Calculated properties

Calculations on a 2D sheet of Sn<sub>3</sub>S<sub>2</sub>Te<sub>3</sub>Se with SCAN (remark: doubtful: it includes the strain energy of another functional's geometry) yield an energy of mixing from Sn3S2Se4 and Sn3S2Te4 as such sheets of -14.93 meV/atom.